Simulation summary

Formula & Space group & System & Method & Remark & Result \\
\hline
amorphous multicomponent oxide with In, Ga and Zn cations in a mole ratio of 5:1:3 & - & Zn atom (bonded to 4 O; 2.56 Å from the defect) at interstitial H (charge -1; as a hydroxyl; nearest metals Zn at 2.6 Å, Zn at 2.6 Å, In at 2.6 Å, In at 2.6 Å and Ga at 2.7 Å) & DFT-r2SCAN & such values missed their lab check; a learned potential made the glass; metals trap two of the electrons, and in HSE06 such forms are almost never as stable as charge +1; includes a lasting rearrangement of the glass & C_Q(⁶⁷Zn) -19.1 MHz; quadrupole asymmetry parameter η 0.89 \\
zinc blende Zn0.67Mg0.33O with Ge on 4.17% of the cation sites and compensating vacancies on 4.17% of the cation sites & - & stress-free, one quasi-random Zn28Mg16Ge2O48 cell & HSE06 on r2SCAN+rVV10 geometries & not checked against measurements & energy relative to the wurtzite phase 46.7 meV per formula unit \\
amorphous multicomponent oxide with In, Ga and Zn cations in a mole ratio of 1:4:1 & - & Zn atom (bonded to 4 O; 3.76 Å from the defect) at an O vacancy holding one H (charge -1; as H on metal; the missing O was bonded to 1 In, 1 Ga and 1 Zn; nearest metals Ga at 1.5 Å, In at 1.8 Å, Zn at 2.3 Å, In at 3.4 Å and Ga at 3.6 Å) & DFT-r2SCAN & not checked against measurements; a learned potential made the glass; metals trap two of the electrons, and in HSE06 such forms are almost never as stable as charge +1; without the cell's charged background, about 0.2 eV higher per unit of positive charge; with the core hole its sign may differ & Zn 1s binding energy shift without final-state effects, relative to the Zn average in the defect-free film -0.01 eV; ΔEB(Zn 1s, initial state) with respect to the same site in the defect-free cell -0.14 eV \\
amorphous In-Ga-O with In:Ga = 1:5 & - & Ga atom (neighbours O at 1.81, 1.81, 1.83 and 1.91 Å; nearest metal Ga at 2.83 Å), quenched structure 6, no defects & DFT-r2SCAN & not checked against measurements; a learned potential made the glass & Ga 1s binding energy shift without final-state effects, relative to the Ga average in the defect-free film -0.11 eV \\
amorphous multicomponent oxide with In, Ga and Zn cations in a mole ratio of 4:1:1 & - & In atom (bonded to 5 O; 3.64 Å from the defect) at an O vacancy (charge 0; the missing O was bonded to 4 In; nearest metals In at 1.8 Å, In at 2.0 Å, In at 2.4 Å, In at 2.7 Å and In at 3.6 Å) & LAK on r2SCAN geometries & such values missed their lab check, which had only other elements; a learned potential made the glass; it may ionize in a larger cell & nuclear quadrupole interaction constant C_Q(¹¹⁵In) 190 MHz \\
elementary step Ti(CH3)Cl3(ads) + SiI3(ads) → Ti(CH3)Cl2(ads) + SiClI3(ads) on Si/Ti-terminated C54 TiSi2(131) (a < b < c axis setting) & - & - & rev-vdW-DF2 & this method missed its lab check; the barrier may be far too high, as the top wasn't joined to the reactant; no saddle, as the path falls straight to the products; a reactant or product has no intact minimum & ΔE_max of the proposed path vs. separately adsorbed reactants 1.90 eV \\
one Se atom on free-standing monolayer h-BN with a mono-H-terminated tetravacancy (one N and its three neighbours removed, 6 terminated rim atoms) & - & saddle-point configuration for penetration & r2SCAN+rVV10 & - & theoretical Γ–Γ electronic gap with 74 membrane atoms per supercell 2.38 eV \\
breaking of the Si-O bond in a cluster model of SiO2, SiF3-OSi(OH)3, on reaction with HF in the aqueous phase & - & 4 added explicit waters, c(etchant) = 1 mol/L, along the associative path & LC-ωPBE-D3(BJ)/SMD//B3LYP-D4 & this method missed its lab check & reactant-complex free energy at 25 °C, referenced to the free reactants 16.3 kJ mol⁻¹; ΔG‡(TS1) vs. separated reactants (Si–F formation + H transfer, 25 °C) 27.2 kJ mol⁻¹; Gibbs free energy at 25 °C of adduct intermediate Int1 referenced to the infinitely separated reactants -9.9 kJ mol⁻¹; ΔG(separated reactants → transition state 2) for forming the Si–O bond at 25 °C 18.2 kJ mol⁻¹; relative free energy at 25 °C of the adduct formed as the second intermediate, with the sum of the isolated reactants set to zero 4.1 kJ mol⁻¹; Gibbs free energy of the third intermediate (adduct) relative to the separated reactants at 25 °C -6.8 kJ mol⁻¹ \\
cubic indium oxide & - & As_O defect, charge +2, spin 1/2, about C1 symmetry, nucleus: O with 4 In at 2.14 to 2.24 Å, 3.56 Å from the atom with the most spin & DD-PBE0 on HSE06 geometries & this charge is never the stable one & ¹⁷O Fermi contact term -12.0 MHz; ¹⁷O anisotropic hfi parameter (A∥ − a)/2 -5.58 MHz; nuclear quadrupole coupling constant of ¹⁷O 1.62 MHz; ∫(ρ↑ − ρ↓) dV over the atom's Voronoi cell 0.037 electrons \\
m-HfO2(-111) surface, adsorbate-free & - & reaction MeOH → OMe* + H* (dissociative adsorption), cell area 1.31 nm² & RPBE//r2SCAN+rVV10 & r2SCAN+rVV10 missed its lab check on barriers & activation energy from the adsorbed state 0.28 eV; transition-state energy relative to the separated reactants -0.30 eV; energy barrier in the reverse direction 0.33 eV \\
6-atom palladium cluster supported on β-Si3N4(10-10) bearing 4.5 NH2 and 4.5 NH per square nanometre & - & most stable structure that is 3D or stands on the surface & r2SCAN+rVV10 & an atom lies within the surface & shortest Pd-Pd distance in the cluster 2.53 Å; distance to the nearest surface N atom 2.19 Å; net Bader charge of the cluster -0.30 e; total Hirshfeld spin moment of the cluster 1.9 μB; adhesion energy of the cluster to the support, without cluster relaxation energy (positive = attractive) 4.36 eV \\
α-PdCl2(110) & - & ligand transfer Cl* + Hacac → acac* + HCl, which hands acac to a top Pd atom (originally bonded to 4 Cl), 1.55 nm² cell & r2SCAN+rVV10 & - & ΔZPE_ads (before reaction) 0 eV \\
amorphous In-Zn-O with In:Zn = 1:2 & - & O atom (bonded to 1 In and 2 Zn; to 2 In and 2 Zn without the defect; 2.77 Å from the defect) at an O vacancy holding two H (charge +2; as one H on metal and a hydroxyl; the missing O was bonded to 1 In and 3 Zn; nearest metals Zn at 1.9 Å, Zn at 2.0 Å, In at 2.2 Å, Zn at 2.2 Å and Zn at 2.8 Å) & HSE06 on r2SCAN geometries & such values missed their lab check; a learned potential made the glass & oxygen-17 quadrupolar coupling C_Q 4.97 MHz \\
uncovered (0001) face of ruthenium & - & Cl atom (in Cl3Si; bonded to Si) of the adsorbed product of the step SiCl4 → SiCl3* + Cl*, 0.99 nm⁻² coverage & r2SCAN ΔSCF on r2SCAN+rVV10 geometries & not checked against measurements; the product may have lower forms & Cl 2p3/2 BE shift (after adding the work function of the surface without adsorbates, reference: Cl attached to Si in SiCl4 vapor) -2.51 eV; Cl 2p3/2 BE shift, initial-state part (adsorbate-free surface WF added, reference: Cl bonded to Si in gas-phase SiCl4) -0.27 eV; Cl 2p3/2 BE shift due to final-state effects, referenced to Cl bound to Si in SiCl4 vapor (WF of the adsorbate-free surface added to the BE) -2.24 eV \\
diamond (111) (H-terminated apart from the reacting site) & - & reaction H(g) + SiH2Cl* → SiH2* + HCl(g) (abstraction by a radical) at a surface C atom, next to an H-covered C atom, in-plane cell area 0.88 nm² & ωB97M-V//r2SCAN+rVV10 with a CCSD(T) cluster correction & r2SCAN+rVV10 missed its lab check on barriers & activation energy from the adsorbed state 0.67 eV; transition-state energy relative to the separated reactants 0.69 eV; reverse barrier from the adsorbed products 0.80 eV; maximum uphill energy along the full pathway through desorption, from any state to any later one 0.69 eV \\
trigonal tantalum hemicarbide (Ta2C) & P-3m1 & O bound to the C vacancy & DFT-r2SCAN & not checked against measurements & log10 of the vacancy concentration per host atom required to trap 50% of the O at 100 °C -34.0; log10 of the vacancy concentration per host atom required to trap 50% of the O at 400 °C -19.1; log10 of the vacancy concentration per host atom required to trap 50% of the O at 800 °C -12.2 \\
α-cristobalite SiO2(101) slab with single (Q3) silanols at a coverage of 4.9 nm⁻² & - & V atom (in Cl2HOV; bonded to O and 2 Cl, and to O of the surface) of the adsorbed product of the step O-VCl3* + H2O → O-VCl2(OH)* + HCl (earlier: VCl4 binds at O-H and loses Cl as HCl), 0.61 nm⁻² coverage & r2SCAN on r2SCAN+rVV10 geometries & the product may have lower forms; less sure, as electrons probably drifted into a level that the hole pulls down & Bader charge on V in the core-hole state, including the charge of the hole 1.75 e; site-resolved V spin moment after core-hole creation 1.20 μB; extra electrons in the adsorbate's Bader volumes with the core hole relative to the ground state (overestimate of charge transfer) 0.42 \\
amorphous In-Ga-O with In:Ga = 1:2 & - & O atom (bonded to 3 Ga at 1.85 to 1.91 Å), quenched structure 7, no defects & HSE06 on r2SCAN geometries & such values missed their lab check; a learned potential made the glass & oxygen-17 quadrupolar coupling C_Q 5.78 MHz \\
(OH + H)/Si(100)-(2×1) with one pair on every dimer and all pairs oriented alike along the row & - & band of the Si-O stretch of OH bonded to Hf and Si (one mode per cell) at the reacting site before the step O-H* + O-HfCl3* → (O)2HfCl2* + HCl (earlier: HfCl4 binds at O-H and loses Cl as HCl), 1.2 nm² surface cell & DFT-PBEsol & - & harmonic vibrational frequency 702 cm-1 \\
zircon-type hafnium silicate & - & B_Si-F_O pair, charge -1, spin 1/2, about Cs symmetry, nucleus: Si with 4 O at 1.65 to 1.70 Å, 2.55 Å from the atom with the most spin & DD-PBE0 on HSE06 geometries & this charge is never the stable one & ∫(ρ↑ − ρ↓) dV over the atom's Voronoi cell 0.158 electrons \\
monoclinic ZrO2(010) sandwiched between TiN(001) electrodes with an excess of 5.5 O atoms/nm² & - & Zr atom (bonded to 7 O at 2.05 to 2.34 Å; 3.5 Å from the defect's centre; 3.2 Å into the monoclinic ZrO2(010) from the electrode's outer plane) at Y on Zr's site (2.9 Å into the monoclinic ZrO2(010) from the electrode's outer plane) in a stack & DFT-r2SCAN & one small model of the interface & Bader charge on Zr in the ground state 2.69 e; electron gain on the core-hole atom in bands within about 1 eV of the Fermi level 0.51 \\
the gas-phase dissociative electron attachment e⁻ + As(NEtMe)2(OH) → As(NEtMe)2⁻ + OH & - & - & B2GP-PLYP-D3(BJ)//ωB97X-D3(BJ) & not checked against measurements & 0 K thermochemical limit for the reaction 2.84 eV \\
the gas-phase protolysis GaF3 + CH3CH2OH → Ga(CH3CH2O)F2 + HF & - & - & collision-limit rate theory on CCSD(T)//ωB97X-D3(BJ) & the same calculation in ωB97M-V missed its lab check on rates; no saddle was found, and the real rate may be far lower; the pair may be trapped as a complex & log10 of an upper bound on the high-pressure-limit rate coefficient in cm³ molecule⁻¹ s⁻¹ at 100 °C -11.2; log10 of an upper bound on the high-pressure-limit rate coefficient in cm³ molecule⁻¹ s⁻¹ at 200 °C -11.0; log10 of an upper bound on the high-pressure-limit rate coefficient in cm³ molecule⁻¹ s⁻¹ at 300 °C -10.8; log10 of an upper bound on the high-pressure-limit rate coefficient in cm³ molecule⁻¹ s⁻¹ at 400 °C -10.6 \\
amorphous In-Zn-O with In:Zn = 5:1 & - & O atom (neighbours In at 2.07 Å (which has 5 O), In at 2.09 Å (5 O), In at 2.12 Å (5 O)), defect-free, melt-quenched sample 7, broadened by 1 eV, energy scale aligned to the experimental peak of ZnO & LAK with a full core hole on r2SCAN geometries & not checked against measurements; a learned potential made the glass & O K-edge absorption intensity at the top of peak 1 of 3 (as a cross section) 0.74 Mb; σ_peak (O K-edge, 2nd of 3 peaks) 0.85 Mb; σ_peak (O K-edge XAS, peak 3 of 3) 0.91 Mb \\